Formula & Symmetry & System & Theory & Remark & Result & experiment \\
\hline
KDyO2 & R-3m & - & r2SCAN & - & formation energy from the elements -2.94 eV/atom & - \\
Ba2UMgS6 & Fm-3m & - & AM05 & doubtful: it includes the strain energy of another functional's geometry & formation energy from the elements -1.55 eV/atom & - \\
C$_{2}$P$_{2}$Ti$_{3}$V & P$\bar{6}$m2, hexagonal & P$\bar{6}$m2 atomic arrangement with 20% mixed pairs & TM & - & computed bandgap energy 0.00 eV & - \\
RhN2 & Pnnm & -0.8% uniaxial strain along [010] & r2SCAN & - & electronic density of states near the Fermi level (within about 0.2 eV) 0.534 states/eV per atom; strain energy E$_{s}$ 1.337 meV/atom; uniaxial tensile stress (negative in compression) -5.317 GPa & - \\
MoU$_{2}$ & I4/mmm, tetragonal & - & HSE06 & - & volume 18.3 Å3/atom & - \\
Nb$_{3}$Pt$_{5}$ & P4/mmm, tetragonal & - & PBEsol & - & volume 15.7 Å3/atom & - \\
C$_{28}$H$_{12}$F$_{4}$N$_{4}$O$_{2}$S$_{2}$ & P$\bar{1}$, triclinic & under 3 GPa pressure & PBEsol+D3 & doubtful: the gap is so narrow that the bands may be inverted & effective mass of electrons 1.50 m₀ & - \\
CaFeS$_{6}$Sc$_{2}$ & R$\bar{3}$, rhombohedral & - & sX-LDA & - & magnetic moment 0.60 μ_B/atom & - \\
AlFe$_{3}$Ti$_{2}$ & P4/mmm, tetragonal & +1% [001] uniaxial strain & optB88-vdW & - & electronic density of states near the Fermi level (within about 0.2 eV) 0.898 states/eV per atom & - \\
AlB2-type ZrB2 & P6/mmm & -3% uniaxial strain along [1-100], other dimensions held & SOGGA & - & electronic density of states near the Fermi level (within about 0.2 eV) 0.099 states/eV per atom; strain energy E$_{s}$ 18.04 meV/atom; uniaxial tensile stress (negative in compression) -19.60 GPa & - \\
BrCl$_{2}$INiRb$_{2}$ & Amm2, orthorhombic & in the Rb$_{2}$PdBrCl$_{2}$I lattice & revTPSS & - & computed bandgap energy 0.59 eV & - \\
Hf$_{3}$S$_{5}$Te & P3m1, trigonal & - & HSE06 & - & computed bandgap energy 0.00 eV & - \\
Pd$_{2}$Si$_{2}$U & I4/mmm, tetragonal & - & rVV10 & doubtful: it includes the strain energy of another functional's geometry & formation energy from the elements -0.57 eV/atom & - \\
Cd$_{2}$SSe$_{2}$Zn & Cmc2$_{1}$, orthorhombic & -1.2% [100] uniaxial strain & vdW-DF-cx & - & effective mass of electrons 0.10 m₀ & - \\
LaF3 & P63/mmc & - & PBEsol & - & lattice parameter a 4.124 angstrom; lattice parameter c 7.282 angstrom; density 6.067 g cm⁻³; average nearest-neighbor distance ⟨d$_{NN}$⟩ 2.392 angstrom; shortest F–neighbor distance in the first coordination shell 2.381 angstrom; maximum first-shell F–neighbour separation r$_{max}$ 2.684 angstrom & a = 4.149 Å (290 K, Z=2 subcell); LaF3 (hexagonal, P-3c1): density 5.9 g/cm³ (298 K) \\
FeO$_{6}$RuSr$_{2}$ & C2/m, monoclinic & - & r2SCAN & - & magnetic moment 0.80 μ_B/atom & - \\
YTiCl6 & Fm-3m & - & SCAN+rVV10 & doubtful: it includes the strain energy of another functional's geometry & formation energy from the elements -2.15 eV/atom & - \\
FeRh4ZnPb2 & P4/mmm & - & MACE-MPA-0 (machine-learned potential) & - & elastic constant C$_{44}$ 60.15 GPa; VRH Poisson's ratio 0.394; v$_{L}$ (polycrystal) 4.014 km s⁻¹; aggregate shear-wave velocity V$_{S}$ 1.677 km s⁻¹; Θ$_{D}$ (elastic) 223.3 K & - \\
Ir$_{2}$PdPt & P4/mmm, tetragonal & - & PBEsol & - & B$_{0}$ 313 GPa & - \\
Ge$_{2}$Hf$_{2}$Nb & P4/mbm, tetragonal & - & PBEsol & - & B$_{0}$ 161 GPa & - \\
Fe$_{5}$Si$_{7}$ & I4mm, tetragonal & -1% (001) biaxial strain & TASK & - & electronic density of states near the Fermi level (within about 0.4 eV) 0.528 states/eV per atom; DOS spin polarization near E$_{F}$ -64.62 %; maximum atom-resolved spin moment 1.423 μ_B & - \\
NaH6PO6 & P212121 & at 2.5 GPa & r²SCAN+D3(BJ)-ATM & - & ε$_{∞}$ (isotropic average) 2.253; isotropically averaged refractive index n(λ → ∞) 1.501 & NaH6PO6 (P212121) at ambient pressure: refractive index 1.4629 (single value) \\
C$_{2}$Ge$_{10}$SiSn$_{3}$ & Cm, monoclinic & uniaxial [010] strain of +3.6%, laterally clamped & PBEsol & - & electronic density of states near the Fermi level (within about 0.4 eV) 0.213 states/eV per atom; strain energy E$_{s}$ 9.933 meV/atom; uniaxial tensile stress (negative in compression) 4.113 GPa & - \\
Co$_{3}$Fe$_{3}$Ni$_{4}$ & P3m1, trigonal & - & EAM (force field) & - & isotropic shear modulus μ (Hill approximation) 52.79 GPa; VRH Young's modulus 141.6 GPa; elastic constant C$_{11}$ 236.6 GPa; elastic constant C$_{12}$ 148.2 GPa; elastic constant C$_{13}$ 75.31 GPa; elastic constant C$_{33}$ 269.5 GPa & - \\
AsBaFTe$_{2}$ & C2/m, monoclinic & - & HSE06+D3(BJ) & - & effective mass of electrons 0.06 m₀ & - \\
AlAs$_{4}$In$_{4}$P & Imm2, orthorhombic & - & SevenNet-0 (machine-learned potential) & - & B$_{0}$ 50 GPa & - \\
Cd$_{4}$OTe$_{3}$ & P3m1, trigonal & - & PBEsol & - & computed bandgap energy 0.00 eV & - \\
AgAu$_{5}$Sb$_{4}$Sn$_{4}$ & P$\bar{1}$, triclinic & under 4 GPa pressure & SOGGA & - & electronic density of states near the Fermi level (within about 0.4 eV) 0.368 states/eV per atom & - \\
NaScW2O8 & P-3m1 & - & PBEsol & - & elastic constant C$_{33}$ 42.89 GPa; elastic constant C$_{44}$ 7.08 GPa; median ħω of optical transitions 7.448 eV; VRH Poisson's ratio 0.357; v$_{L}$ (polycrystal) 3.545 km s⁻¹; aggregate shear-wave velocity V$_{S}$ 1.670 km s⁻¹ & - \\
Ag2HfSeO6 & Fm-3m & - & r²SCANh & - & computed E$_{g}$ (direct) 2.921 eV & - \\
BaNa$_{2}$S$_{3}$SeSi & P1, triclinic & - & PBEsol & doubtful: it relaxed to a cell whose proportions differ from the given one's by over 8% & median ħω of optical transitions 6.087 eV & - \\
AlIn$_{5}$N$_{7}$Y & R3m, rhombohedral & - & PET-OMAD-S (machine-learned potential) & - & volume 12.2 Å3/atom & - \\